First-principles data

Within HSE06, substitutional gold in Ge-I (at the measured lattice, charge -2, spin 1/2, about Cs symmetry, nucleus: Ge with 4 Ge at 2.45 to 2.46 Å, 2.45 Å from the atom with the most spin, mean of 2 alike) (remark: sensitive to the k-mesh; the isotropic part lacks core polarization) is found to have an a<sub>iso</sub>(⁷³Ge) of -8.87 MHz and a b(⁷³Ge) (hyperfine tensor with A∥ = a + 2b) of -1.42 MHz.